{"formula": "SiO2/Si(111) graded interface with P substituted for Si", "case": "at a coverage of 1.95 × 10¹⁴ atoms cm⁻²", "xc": "HSE06", "remark": "a nearly equal site gives another shift; energies inside the oxide are probably several eV too high; an idealized interface; this method failed its lab check", "relative energy when substituting for Si in the bulk-like region of Si (main interface site = 0) [eV]": 0.09, "energy at the substitutional site in the third Si atomic layer relative to the main interface site [eV]": 0.02, "energy at the substitutional site in the second Si atomic layer relative to the main interface site [eV]": 0.00, "relative energy (Si site in bulk-like SiO2 vs. main interface site) [eV]": 4.28}